1. triclinic K3InO3 in P-1, no. 2: r2SCAN meta-GGA shortest In–O bond length 2.03 angstrom, shortest K–O bond length 2.62 angstrom
2. triclinic Ag3Zn2Al3 in P-1, no. 2: r2SCAN meta-GGA shortest Ag–Al bond length 2.72 angstrom, NN Zn–Zn separation 2.72 angstrom